First-principles data

Within optB88-vdW//rev-vdW-DF2, the H-transfer step from adsorbed CH₃CH₂C to the Pt(111) surface, CH₃CH₂C* → CH₃CHC* + H* (remark: not checked against measurements) is found to have a reaction energy at infinite separation of the adsorbed species of 0.32 eV.

Within optB88-vdW//r2SCAN+rVV10, the reaction Ru(tmm)(CO)3 → C7H5O3Ru* + H* (by C-H scission; Ru(tmm)(CO)3 = tricarbonyl(trimethylenemethane)ruthenium) at a full inhibitor layer of acetic acid (bound by AcOH → C2H3O* + O* + ½ H2; 3.9 per nm²) on bare Mo(110) slab (1.54 nm² cell) (remark: not checked against measurements; the inhibitors move aside, over an unknown barrier) is found to have a reaction energy from the separated reactants to the adsorbed products of -0.04 eV.

The reaction O-H* + Ru(EtCp)2 → O-Ru(EtCp)* + EtCpH (Ru(EtCp)2 = bis(ethylcyclopentadienyl)ruthenium) at a full inhibitor layer of benzoic acid (bound by PhCOOH + OH* → C7H5O2* + H2O; 0.7 per nm²) on methylated amorphous SiO2 (a model of SiOCH), with 2.8 Si-CH3 and 1.4 OH per nm² (1.45 nm² cell) was studied in rev-vdW-DF2//r2SCAN+rVV10 (remark: not checked against measurements; one patch of a glass that a learned potential made; the slab may have a lower form), where its reaction energy from the separated reactants to the adsorbed products equals 1.00 eV.

NH₂* decomposition into NH* and H* on rhodium (111) precovered with 7.9 NH nm⁻² (1.01 nm² cell) was studied in r2SCAN+rVV10//rev-vdW-DF2 (remark: not checked against measurements; the layer rearranges into a higher form than its reference, and a lower one may exist; the slab's lower magnetic state isn't used), where its reaction energy at infinite separation of the adsorbed species equals 0.49 eV.

Al(N(CH₃)₃)* → Al* + N(CH₃)₃* on Al-terminated Al₃Ta(110) was studied in RPBE//rev-vdW-DF2 (remark: this method puts whole depositions too far uphill), where its reaction energy at infinite separation of the adsorbed species equals -0.23 eV.

Within r2SCAN+rVV10//rev-vdW-DF2, the reaction BN(C(CH3)(NCH3))(CH3)* → Me-amd* + B* on Ru(0001) (Me-amd: N,N'-dimethylacetamidinate) (remark: not checked against measurements) is found to have a reaction energy at infinite separation of the adsorbed species of 0.51 eV.

The reaction GeCl2(g) → GeCl2* (addition to dangling bonds; the Ge atom bridges the two sites) at two bonded surface atoms (bare Si and bare Si) on Si(110) surface with all other surface sites capped by H (1.25 nm² cell) was studied in HSE06-D3(BJ)//r2SCAN+rVV10 with a CCSD(T) cluster correction (remark: not checked against measurements), where its reaction energy from separated reactants to product equals -1.41 eV.

Within rev-vdW-DF2, CHOH(ads) → COH(ads) + H(ads) on Si-terminated NiSi₂(111) (remark: not checked against measurements) is found to have a reaction energy at infinite separation of the adsorbed species of 0.65 eV.

The reaction [C4H12NSi]* + Mo(PhEt)2 → [C4H12NSi]Mo(PhEt)* + PhEt (Mo(PhEt)2 = bis(ethylbenzene)molybdenum) at a full inhibitor layer of bis(dimethylamino)dimethylsilane (bound by SiMe2(NMe2)2 + H* → SiC4H12N* + C2H7N; 1.8 per nm²) on amorphous Al₂O₃ with 7.2×10¹⁴ OH/cm² (1.11 nm² cell) was studied in r2SCAN+rVV10 (remark: not checked against measurements; one patch of a glass that a learned potential made; the slab has a lower form), where its reaction energy to the fully separated products, referenced to the separated reactants equals 2.00 eV.

The reaction H* + H* → H2(g) (recombinative desorption) at the two atoms of one dimer (Si-H and Si-H) on otherwise pristine Si(001)-2×1 surface except for one P atom located just underneath the site (2.36 nm² cell) was studied in RPBE//r2SCAN+rVV10 (remark: not checked against measurements), where its reaction energy to the separated products equals 1.69 eV, its surface reaction energy excluding product desorption equals 1.73 eV and its energy required to desorb the gaseous product equals -0.04 eV.

splitting of Ti(CH₂)Cl₃* into TiCl₃* + CH₂* on the mixed nitrogen/titanium-terminated TiN(100) surface was studied in optB88-vdW//rev-vdW-DF2 (remark: this method puts whole depositions too far uphill), where its reaction energy at infinite separation of the adsorbed species equals 1.58 eV.

The reaction Hf(NMe2)4 → C8H23HfN4* + H* (by C-H scission; Hf(NMe2)4 = tetrakis(dimethylamido)hafnium) at a full inhibitor layer of chlorotrimethylsilane (bound by SiMe3Cl → SiC3H9* + Cl*; 2.0 per nm²), less one molecule per cell, on bare W(110) (1.48 nm² cell) was studied in r2SCAN+rVV10 (remark: not checked against measurements; the inhibitors move aside, over an unknown barrier), where its reaction energy from the separated reactants to the adsorbed products equals -2.84 eV.

the formation of Rh(PF₃)₂* and CH₃C(CH₂)CH₃* from Rh(CH₃C(CH₂)CH₃)(PF₃)₂* on RhAl(110) terminated by both Al and Rh atoms was studied in rev-vdW-DF2 (remark: this method puts whole depositions too far uphill; a bond is so stretched that an adsorbate may be little more than its pieces), where its reaction energy at infinite separation of the adsorbed species equals -0.54 eV.

The reaction GeH4(g) → GeH3* + H* (dissociative adsorption; GeH3 goes to the Al rest atom and H to the Al adatom) at an adatom and the nearest rest atom (bare Al and bare Al) on clean AlN(0001)-2×2 with Al adatoms (1.00 nm² cell) was studied in r2SCAN+rVV10 (remark: not checked against measurements; one fragment hasn't reached its own site; other bonds change too; the product isn't quite the equation's), where its reaction energy from separated reactants to product equals -1.71 eV.

The reaction Si-C + HF → Si-F + H-C of one molecule with one Si-C bond in amorphous SiBCN with 8% H (modelled as Si28B24N54C8H10) (at one 1.9 Å bond picked for a low transition state, with the attacked Si bonded to 3 N and 1 C, and the leaving C to 2 B and 2 Si at angles of 91°, 109° and 118° to the bond) was studied in PBE0-D3(BJ) on r2SCAN+rVV10 geometries (remark: the same calculation in r2SCAN+rVV10 missed its lab check on reaction energies; the glass is a bond-switching model; this glass's gap and easiest reactions may be those of defects; the molecule splits at another bond first; the attacked bond doesn't fully break), where its energy of the product minus that of the free molecule plus the empty glass equals 0.11 eV.

the reaction cyclo[C(CH2CH3)CH2CH2CHCH]* → EtCpH* + H* on Co(0001) (EtCpH: 1-ethylcyclopentadiene) was studied in RPBE//rev-vdW-DF2 (remark: not checked against measurements), where its reaction energy at infinite separation of the adsorbed species equals -0.19 eV.

The etch step *TiF + *F → TiF2(g) (the Ti is an adatom, and takes F from the terrace) on Ti(0001) with 7.6×10¹⁴ F/cm² on its terrace (1.19 nm² cell) was studied in RPBE//r2SCAN+rVV10 (remark: not checked against measurements; its electronic state is in doubt; r2SCAN+rVV10's magnetism here may be an artefact; the initial surface has a lower form; the open-shell product is less sure), where its reaction energy to the separated products equals 3.12 eV.

the reaction NbCp2* → Nb(cyclo[CCHCHCHCH])(Cp)* + H* on Si-terminated NbSi2(10-12) was studied in rev-vdW-DF2 (remark: this method puts whole depositions too far uphill), where its reaction energy at infinite separation of the adsorbed species equals -0.85 eV.

The etch step *CuBr + *Br → CuBr2(g) (the Cu is an adatom, and takes Br from the terrace) on Cu(100) with 1.0 Br per nm² on its terrace (1.01 nm² cell) was studied in r2SCAN+rVV10 (remark: not checked against measurements; the open-shell product is less sure), where its reaction energy to the separated products equals 4.04 eV and its E_des(product) equals 3.96 eV.

Within r2SCAN+rVV10//rev-vdW-DF2, the dissociation of adsorbed HCHO into adsorbed CH₂ and O on the Al/Ni-terminated NiAl(110) surface (remark: not checked against measurements) is found to have a reaction energy at infinite separation of the adsorbed species of -0.58 eV.

Within RPBE//rev-vdW-DF2, the reaction SiI* → I* + Si* on Si-terminated MnP-type RhSi(011) (axes b < a < c) (remark: not checked against measurements) is found to have a reaction energy at infinite separation of the adsorbed species of -0.01 eV.

TiCl₂* decomposition to TiCl* + Cl* on the Si termination of C49-TiSi₂(021) in the a < c < b cell setting was studied in r2SCAN+rVV10//rev-vdW-DF2 (remark: this method puts whole depositions too far uphill), where its reaction energy at infinite separation of the adsorbed species equals -0.40 eV.

The reaction O-H* + Hf(OtBu)4 → O-Hf(OtBu)3* + tBuOH (Hf(OtBu)4 = tetrakis(tert-butoxo)hafnium) at a full inhibitor layer of (dimethylamino)trimethylsilane (bound by SiMe3(NMe2) + H* → SiC3H9* + C2H7N; 2.5 per nm²) on amorphous HfO₂ with 6.7×10¹⁴ OH/cm² (1.19 nm² cell) was studied in ωB97M-V//r2SCAN+rVV10 (remark: not checked against measurements; a surface atom is drawn up, over an unknown barrier; one patch of a glass that a learned potential made), where its reaction energy from the separated reactants to the adsorbed products equals -0.14 eV and its reaction energy to the fully separated products, referenced to the separated reactants equals 0.53 eV.

the reaction CH2C(CH)OH* → CH2COH* + CH* on Ir(111) was studied in RPBE//rev-vdW-DF2 (remark: not checked against measurements), where its reaction energy at infinite separation of the adsorbed species equals -0.52 eV.